DFT results

According to HSE06, the (Cd_Ga–Cd_Ga) defect complex in hexagonal GaN has a M_tot (q = 0) of 2 μ_B, a M_tot (q = -1) of 1 μ_B and a M_tot (q = -2) of 0 μ_B.